silicon dangling bond back-bonded to three oxygen atoms near the interface of SiO2 with Si0.75Ge0.25(001) coherently strained to Si, 3.6 Å into the amorphous SiO2 from interface 2, total charge 0, reaction: Si-F + H2O → Si-OH + HF / r2SCAN + transition-state theory with a kT/h prefactor (remark: one path at one site in one model; the products have a lower arrangement; not checked against measurements) / log10 of the zero-point-corrected reverse rate per second (at 125 °C) 6.1 / log10 of the zero-point-corrected reverse rate per second (at 400 °C) 9.1